DFT results

Within DFT-HSE06, N on O's site near the interface of Al2O3 on Al0.25Ga0.75N(0001) (1.0 Å into the amorphous Al2O3 from interface 1, the Ga face, (0001), of Al0.25Ga0.75N against Al2O3, at a site bonded to 2 Al + 1 Ga) (remark: one site in one model; a metastable level; not converged with the cell's size; this method missed its lab check; includes rebonding) is found to have a configuration coordinate displacement ΔQ for the +1/0 transition of 9.9 amu^½ Å.
Within HSE06 on r2SCAN geometries, an In atom (neighbours O at 2.10, 2.14, 2.19 and 2.40 Å; nearest metal Ga at 2.94 Å; 3.43 Å from the defect) with the most spin in its sphere at an O vacancy holding one H (charge 0; as H on metal; the missing O was bonded to 2 In and 1 Zn; nearest metals In at 2.0 Å, Zn at 2.1 Å, In at 2.6 Å, Ga at 3.2 Å and Ga at 3.3 Å) in amorphous InGaZnO₄ quenched at 270 K/ps (remark: not checked against measurements; a learned potential made the glass; it may ionize in a larger cell; this method's Ga and In couplings were 30 to 70% too small in two measured radicals; the isotropic part lacks core polarization; this form is never the stable one in HSE06) is found to have a ¹¹⁵In isotropic hyperfine coupling constant of 6850 MHz, a ¹¹⁵In hyperfine coupling tensor principal component (smallest in magnitude) of 6776 MHz, an A_mid(¹¹⁵In) (hyperfine principal value of intermediate magnitude) of 6779 MHz and a ¹¹⁵In hyperfine coupling tensor principal component (largest in magnitude) of 6994 MHz.
An O atom (bonded to 3 In and 1 Ga; 2.36 Å from the defect) at an O vacancy (charge +2; the missing O was bonded to 1 In and 2 Ga; nearest metals Ga at 2.2 Å, Ga at 2.3 Å, In at 2.5 Å, Ga at 2.8 Å and Ga at 3.6 Å) in amorphous In-Ga oxide (In:Ga = 1:1) was studied in DFT-r2SCAN (remark: not checked against measurements; a learned potential made the glass; without the cell's charged background, about 0.2 eV higher per unit of positive charge; with the core hole its sign may differ), where its initial-state chemical shift of the O 1s binding energy from its mean in the defect-free film equals 0.82 eV and its initial-state O 1s core-level shift (CLS) from the same atom's binding energy in the pristine structure equals 0.64 eV.
V_O near the a-SiO₂/β-Ga₂O₃(2̄01) interface (3.7 Å into the β-Ga₂O₃ layer from interface 1, site with 3 gallium neighbours) was studied in DFT-HSE06 (remark: one site in one model; a nearby site is lower; a lower state of another sort isn't counted; not converged with the cell's size; this method missed its lab check; includes rebonding), where its configuration coordinate displacement ΔQ for the +2/0 transition equals 15.7 amu^½ Å.
Within r2SCAN on HSE06 geometries, S on O's site in MgO in Fm-3m (charge +3, spin 1/2, about C1 symmetry, nucleus: O with 6 Mg at 2.08 to 2.17 Å, 3.35 Å from the atom with the most spin) (remark: this charge is never the stable one; in a test radical the isotropic part was over 25% off the all-electron value) is found to have a ¹⁷O isotropic hyperfine coupling constant of -2.65 MHz and a ¹⁷O anisotropic hfi parameter (A∥ − a)/2 of -3.49 MHz.
A C atom (bonded to 3 H and C) of intact adsorbed Si(nPr)(OMe)3 on Ru(0001)-p(2×2)-O (θ = 1/4, hcp sites) (surface concentration Γ = 0.57 nm⁻²) was studied in PBEsol ΔSCF on r2SCAN+rVV10 geometries (remark: its lab check passed, but had no case like this), where its C 1s core-level binding energy (CLBE, Fermi-level reference, aligned to one measured peak) equals 284.43 eV.
The reaction Si-O + HBr → Si-Br + H-O of one molecule with one Si-O bond in normal-density SiO₂ continuous random network generated by bond switching (site selected as typical, Si–O distance 1.61 Å, first shell of 4 O for the attacked Si and 2 Si for the leaving O, Si–O–Si = 146°) was studied in r2SCAN+rVV10 (remark: this method missed its lab check on reaction energies; the glass is a bond-switching model; the attacked bond doesn't fully break), where its Gibbs energy of reaction Δ_rG (25 °C, all partial pressures 1 bar) equals 2.07 eV, its Gibbs energy of reaction Δ_rG (400 °C, all partial pressures 1 bar) equals 2.66 eV and its Gibbs energy of reaction Δ_rG (900 °C, all partial pressures 1 bar) equals 3.42 eV.
Within RPBE, diffusion of a vacancy on the Rh sublattice along the Σ3 [11̄0] symmetric tilt GB with a (112) boundary plane in CsCl-type RhAl (remark: not checked against measurements) is found to have a migration barrier in the easiest direction minus the bulk's, plus the segregation energy of -0.64 eV.
The reaction Sn-O + HCl → Sn-Cl + H-O of one molecule with one Sn-O bond in SnO₂ with an amorphous structure (product side, one reacting bond of 2.05 Å picked for a low-energy TS, attacked Sn centre bearing 5 O, departing O bearing 3 Sn at 106° and 126° to the reacting bond) was studied in r2SCAN+rVV10 (remark: a learned potential made the glass; other bonds change too; the molecule falls apart with no barrier; the attacked bond doesn't fully break), where its separation between the Sn under attack and the departing O equals 2.33 Å, its Sn···Cl separation of the attacked centre and the guest molecule's Cl equals 2.52 Å, its Cl(molecule)–H(transferred) distance equals 1.90 Å and its O···H distance (leaving atom to transferred atom) equals 0.99 Å.
Within PBE0-D3(BJ) on r2SCAN+rVV10 geometries, the reaction Nb-O + HF → Nb-F + H-O of one molecule with one Nb-O bond in amorphous Nb2O5 (at one 1.88 Å bond picked for a low product, with the attacked Nb bonded to 5 O, and the leaving O to 2 Nb at an angle of 99° to the bond) (remark: the same calculation in r2SCAN+rVV10 missed its lab check on reaction energies; a learned potential made the glass; other bonds change too; the search is unsure in glasses with a metal; the molecule splits at another bond first; the attacked bond doesn't fully break) is found to have an energy change on reaction, starting from the free gas and the gas-free glass (negative when favoured) of -1.54 eV.
Within PBEsol on r2SCAN geometries, Au on Al's site in Mo3Al in Pm-3n (remark: not checked against measurements) is found to have a solution energy of Au relative to bulk Au and bulk Al of 1.50 eV.
A surface Ti atom (bonded to 9 Ti, and to N of the adsorbate; level with the adsorbate-free surface's top heavy atom) beside the adsorbed product of the step N2H4 → NHNH2* + H* (N2H4 dissociates at a bond to H) on clean Ti(0001) (surface concentration Γ = 0.84 nm⁻²) was studied in PBEsol ΔSCF on r2SCAN+rVV10 geometries (remark: its lab check passed, but had no case like this; the product may have lower forms), where its Ti 2p3/2 core-level binding energy (CLBE, Fermi-level reference, aligned to one measured peak) equals 453.77 eV and its E_B(Ti 2p3/2) − E_B(substrate Ti 2p3/2) equals 0.04 eV.
the reactant complex of the gas-phase oxygen transfer Rh(hfac)(CO) + N2O → RhO(hfac)(CO) + N2 (singlet; hfac: hexafluoroacetylacetonate) was studied in PW6B95-D3(BJ)//ωB97X-D3(BJ) (remark: not checked against measurements), where its H(298 K) − ΣH(free reactants, 298 K) equals -98.9 kJ/mol.
Within RPBE, diffusion of the pair of substitutional Zn and a vacancy on Si sites in bulk tetragonal MoSi2 (remark: the same calculation in r2SCAN missed its lab check) is found to have a migration energy of 0.58 eV.
Ordered As-for-Ge substitution (1 per 16 Ge sites) in Ge in Fd3̄m (Ge₁₅As (F4̄3m), uncharged cell, pure shear stress on (111) along [112̄], other stresses zero) was studied in RPBE, where its true shear stress at a shear strain of 21% equals 3.84 GPa, its true shear stress at a shear strain of 24.5% equals 4.12 GPa, its true shear stress at a shear strain of 28% equals 4.28 GPa, its true shear stress at a shear strain of 31.5% equals 4.31 GPa, its true shear stress at a shear strain of 35% equals 4.28 GPa and its true shear stress at a shear strain of 38.5% equals 4.16 GPa.
Within DFT-r2SCAN, Al on Zr's site next to W on Hf's site in HfZrO4 in Pc (an ordered alloy, in its lowest form at each charge) (remark: the supercell may bias an open shell's anisotropy; not checked against measurements) is found to have a lowest principal value of the force dipole tensor at defect charge q = 0 (positive when it dilates the crystal) of -17.8 eV, a P_2 (q = 0), elastic dipole tensor eigenvalue with P_1 ≤ P_2 ≤ P_3 (positive for expansion) of -10.4 eV and a largest principal value of the elastic dipole tensor in charge state 0 (positive for lattice expansion) of -6.0 eV.